Calculations on acid hydrolysis of the Si–N bond in the silicon nitride cluster model SiF3-N(SiH3)2 by H3O⁺ in aqueous solution (3 additional explicit waters, etchant concentration 1 mol/L, associative mechanism, alternative to the lowest-energy path located) with r2SCAN-D4/SMD//B3LYP-D4 (remark: this method missed its lab check; ωB97M-V's Si-N barriers are far below those from measured etch rates) yield an activation free energy at 25 °C (largest rise from the reactants or any earlier minimum) of 60.7 kJ/mol.
With LC-ωPBE-D3(BJ)/SMD//B3LYP-D4, we obtain for the aqueous cleavage of the Ga-O bond of [Ga(OH)3-OSi(OH)3]⁻ (a cluster model of a silicate of Ga) by water (3 further explicit waters, in pure water, hydrolysis) (remark: this method missed its lab check; the metal has fewer neighbors than in many solids, so may react far more easily than its film; the metal may hold too few waters; ωB97M-V's barriers on metals are below measured ones; forms with a further bridge, which can be much lower, were left out) an activation free energy at 25 °C (largest rise from the reactants or any earlier minimum) of 73.3 kJ/mol and a log10 of the pseudo-first-order Eyring rate constant per bond in s⁻¹ at 25 °C in pure water of 0.0.
With r2SCAN-D4/SMD//B3LYP-D4, we obtain for aqueous-phase Si–N bond scission by F⁻/NH4⁺ in the SiN_x model cluster Si(NHSiH3)3-NH2 (3 extra explicit H2O, [preassociated etchant] = 1 M, associative alternative to the lowest-energy path found) (remark: this method missed its lab check; ωB97M-V's Si-N barriers are far below those from measured etch rates) an activation free energy at 25 °C (largest rise from the reactants or any earlier minimum) of 50.0 kJ/mol.
Calculations on aqueous Si-N scission with OH⁻ as the etching species (Si(OH)3-N(CH3)2 cluster for SiCN) (microsolvated by 3 extra waters, 1 mol/L etchant, associative route) with ωB97M-V/SMD//B3LYP-D4 (remark: this method missed its lab check; ωB97M-V's Si-N barriers are far below those from measured etch rates) yield an activation free energy at 25 °C (largest rise from the reactants or any earlier minimum) of 48.2 kJ/mol, a per-bond log10 TST rate (rate in s⁻¹) for 1 M etchant at T = 25 °C of 4.3 and a log10 k_Eyring (second order, per bond, k in L mol⁻¹ s⁻¹, dilute limit, 25 °C) of 5.6.
With ωB97M-V/SMD//B3LYP-D4, we obtain for Si-Si bond oxidation by H2O2 in water (silicon cluster model Si(OH)F2-SiH3) (reactants plus 3 explicit H2O, etchant conc. 1 M, multistep oxidative route) (remark: this method missed its lab check) an activation free energy at 25 °C (largest rise from the reactants or any earlier minimum) of 75.8 kJ/mol, a per-bond log10 TST rate (rate in s⁻¹) for 1 M etchant at T = 25 °C of -0.5 and a log10 k_Eyring (second order, per bond, k in L mol⁻¹ s⁻¹, dilute limit, 25 °C) of -0.5.
Calculations on the Si–Si bond-breaking reaction in H2O solution between the HF2⁻ anion and an edge Si(OH)F-Si unit of the H-saturated Si10 cage representing a silicon (100) facet (microsolvated by 3 extra waters, 1 mol/L etchant, associative route) with LC-ωPBE-D3(BJ)/SMD//B3LYP-D4 (remark: this method missed its lab check) yield an activation free energy at 25 °C (largest rise from the reactants or any earlier minimum) of 58.0 kJ/mol and a per-bond log10 TST rate (rate in s⁻¹) for 1 M etchant at T = 25 °C of 2.6.
Calculations on the aqueous cleavage of the Si-O bond of SiH(SiH3)2-OH (a cluster model of silicon) by H3PO4 (3 further explicit waters, etchant at 1 mol/L, an alternative to the lowest path found, associative path) with r2SCAN-D4/SMD//B3LYP-D4 (remark: this method missed its lab check; rough, as a constrained structure stands in for a saddle) yield an activation free energy at 25 °C (largest rise from the reactants or any earlier minimum) of 57.6 kJ/mol.
Calculations on Ge-H bond cleavage in Ge(SiH3)(OH)2-H (SiGe cluster model) by aqueous HF2⁻ (microsolvated by 3 extra waters, 1 mol/L etchant, associative route) with ωB97M-V/C-PCM//B3LYP-D4 (remark: this method missed its lab check; ωB97M-V's barriers for Ge and SiGe are far above those from measured etch rates) yield an activation free energy at 25 °C (largest rise from the reactants or any earlier minimum) of 104.9 kJ/mol and a per-bond log10 TST rate (rate in s⁻¹) for 1 M etchant at T = 25 °C of -5.6.